First-principles data

DFT (LDA) run on CuInP2S6-type monolayer of CuBiP2Se6 in its polar form, the polar form is taken with its dipole pointing up, in an applied vertical field D/ε0, positive upward, atoms held fixed, steps are vacuum above minus below, without the applied field's own drop (remark: not checked against measurements) finished: potential jump in a 2 V/nm applied perpendicular field = 1452.7 mV